Calculated properties

TiNi$_2$Al$_5$ (space group P2/m, #10); hybrid DFT (HSE06); average volume per atom 14.1 Å³/atom
IrAg$_2$CuAl$_4$ (space group P3m1, #156), +0.5% (0001) biaxial strain; DFT (r2SCAN); calculated band gap E$_g$ 0.00 eV
FeCo$_4$Pt (space group P6/mmm, #191); DFT (r2SCAN); average volume per atom 12.0 Å³/atom
SrCa$_2$WN$_4$ (space group Pmn2$_1$, #31); hybrid DFT (HSE06); a 7.761 Å; unit-cell edge length b 6.484 Å; unit-cell parameter c 5.598 Å; mass per unit volume 4.806 g/cc; avg. NN distance r$_{NN}$ 2.044 Å
nickel digermanide (space group C2/m, #12); DFT (LDA); N(E) within ~0.2 eV of E$_F$ 0.337 states/eV per atom
SnHg$_2$Zn$_3$Te$_6$ (space group C2, #5); DFT-PBEsol; average volume per atom 25.5 Å³/atom
LaBiO3 (space group C2/m); DFT (r2SCAN); directionally averaged hole effective mass (harmonic mean) 2.864 m_e
ScRhCoSi$_2$ (space group I$\bar{4}$m2, #119); BEEF-vdW; N(E) within ~0.4 eV of E$_F$ 0.512 states/eV per atom
Pb$_2$CdSnS$_4$ (space group R$\bar{3}$m, #166); DFT-PBEsol; Hill-averaged shear modulus G$_H$ 27.41 GPa; VRH-averaged elastic modulus E 72.19 GPa; elastic constant C$_{11}$ 98.56 GPa; elastic constant C$_{12}$ 48.23 GPa; elastic constant C$_{13}$ 51.25 GPa
CoPt$_6$In (space group P4/mmm, #123), -0.5% (001) biaxial strain; PBEsol+DMFT (remark: not the ground state); maximum long-time d-shell magnetic moment in the paramagnetic phase 1.656 μB; maximum short-time (τ = 0) d-shell moment 1.916 μB; quasiparticle mass enhancement 1/Z 2.318
PbMn$_2$S$_6$ (space group P$\bar{3}$1m, #162); SevenNet-l3i5 (machine-learned potential) (remark: not the ground state; doubtful: it relaxed to a cell whose proportions differ from the given one's by over 8%); min. optical phonon freq. at Γ (imag. as negative) 26.63 cm⁻¹
Sn2HfGe3Se12 (space group P1); DFT-PBEsol (remark: doubtful); directionally averaged hole effective mass (harmonic mean) 0.547 m_e
ordered Cr$_3$Sn$_{0.5}$Si$_{0.5}$ (space group R$\bar{3}$, #148); PET-OMat-S (machine-learned potential); average volume per atom 12.7 Å³/atom
InSnCu$_2$ (space group P$\bar{3}$m1, #164), P$\bar{3}$m1 ordered phase, 50% dissimilar pairs; DFT (r2SCAN); a 4.104 Å; unit-cell parameter c 10.13 Å; mass per unit volume 8.103 g/cc; avg. NN distance r$_{NN}$ 2.604 Å
Y$_4$Zn$_3$Ga (space group R$\bar{3}$m, #166), +3.6% [1$\bar{1}$00] uniaxial strain, lateral dimensions fixed; DFT (r2SCAN); N(E) within ~0.2 eV of E$_F$ 0.760 states/eV per atom; energy relative to the unstrained structure 10.38 meV atom⁻¹; axial stress under uniaxial loading (tensile positive) 4.113 GPa
TiAu4 (space group Pnma), +1.5% biaxial strain in the (001) plane, other dimensions held; DFT-PBEsol; N(E) within ~0.4 eV of E$_F$ 0.457 states/eV per atom; energy relative to the unstrained structure 8.649 meV atom⁻¹; ⟨σ$_∥$⟩ (tension positive) 5.320 GPa